DFT results

- hexagonal Zr<sub>3</sub>CuAu<sub>3</sub>Pb<sub>2</sub> (space group P-62m, hexagonal): optB88-vdW heat of formation -0.1 eV/atom
- rock-salt lanthanum antimonide (001) surface, d<sub>slab</sub> = 19.4 Å: PBEsol average nearest-neighbor distance 3.195 Å, separation of the film's two opposite outermost atomic planes 16.21 Å, smallest interatomic separation 3.140 Å
- monoclinic Nb<sub>5</sub>VN<sub>3</sub> (010) surface (space group Cm, monoclinic), d<sub>slab</sub> = 18.2 Å: PET-OMat-S (machine-learned potential) specific surface energy 2.4 J/m2
- triclinic Ba<sub>2</sub>PbAs<sub>2</sub>O<sub>8</sub> (space group P1, triclinic): SevenNet-0 (machine-learned potential) bulk elastic modulus 35 GPa
- tetragonal SrNbRu<sub>2</sub>Si<sub>2</sub> (space group P4mm, tetragonal), Nb-site Ti, substitution level 1/4: PBE substitution energy E<sub>sub</sub> -1.1 eV
- trigonal InGa<sub>2</sub>AsSb<sub>2</sub> (space group P3m1, trigonal), Sb-site Sn (next to 1 Ga and 3 In), substitution level 1/8: BLYP near-Fermi-level density of states (DOS, window half-width ≈ 0.4 eV) 0.119 states/eV per atom
- trigonal ordered Ga<sub>0.5</sub>Al<sub>0.5</sub>N (11-20) surface (space group P3m1, trigonal), d<sub>slab</sub> = 6.3 Å: r²SCAN+rVV10 (remark: doubtful: it includes the strain energy of another functional's geometry) specific surface energy 2.3 J/m2
- trigonal ordered Ge<sub>2.5</sub>Si<sub>0.5</sub>C (11-20) surface (space group P3m1, trigonal), d<sub>slab</sub> = 5.4 Å: r²SCAN+D3(BJ) E<sub>vac</sub> − E<sub>F</sub> 4.9 eV
- ordered HfSnSe<sub>2</sub>Te<sub>1.5</sub>S<sub>0.5</sub>, freestanding sheet: r2SCAN near-Fermi-level density of states (DOS, window half-width ≈ 0.4 eV) 0.233 states/eV per atom
- orthorhombic PtSi (space group Pnma): r2SCAN near-Fermi-level density of states (DOS, window half-width ≈ 0.4 eV) 0.228 states/eV per atom
- trigonal Hf<sub>4</sub>Al<sub>2</sub>CN (space group P-3m1, trigonal), neutral vacancy on the N sublattice, periodic cell with 32 atoms: rev-vdW-DF2 near-Fermi-level density of states (DOS, window half-width ≈ 0.4 eV) 0.422 states/eV per atom
- orthorhombic TiW<sub>7</sub> (010) surface (space group Cmmm, orthorhombic), d<sub>slab</sub> = 8.9 Å: PBEsol near-Fermi-level density of states (DOS, window half-width ≈ 0.2 eV) 0.821 states/eV per atom
- orthorhombic Ca<sub>8</sub>Bi<sub>3</sub>SbO<sub>2</sub> (space group Amm2, orthorhombic): SevenNet-0 (machine-learned potential) heat of formation -1.6 eV/atom
- NiO (space group Fm-3m), (001) surface, 8.4 Å film: MACE-MPA-0 (machine-learned potential) (remark: not the ground state) specific surface energy 1.5 J/m2
- CdO (cadmium oxide), (110)-oriented slab, t ≈ 8 Å, outermost Cd atoms replaced with Hg: HSE06 theoretical band-gap energy 0.0 eV
- monoclinic ordered Sn<sub>0.5</sub>Si<sub>0.5</sub>O<sub>2</sub> (space group P2<sub>1</sub>, monoclinic), neutral vacancy on the O sublattice (site 2 of 4), 24-atom cell, chemical potentials of the pure elements: PBEsol ΔE<sub>f</sub> 3.5 eV